Computed values

Task: estimate the DFT (PBEsol) result for As2MgO6 (space group P-31m, trigonal) (uniaxial ε_[11-20] = -2.4%, ε⊥ = 0).
Answer: minimum optical phonon frequency ω_min at the Γ point (imaginary modes negative) 189.7 1/cm

Q: What does OFR2 give for AlB2 (space group P6/mmm, hexagonal) (uniaxial strain ∥ [0001]: +1%)?
A: The density of states within about 0.2 eV of the Fermi energy is 0.127 states/eV per atom, the strain energy per atom is 0.885 meV per atom and the tension-positive uniaxial stress is 3.243 GPa.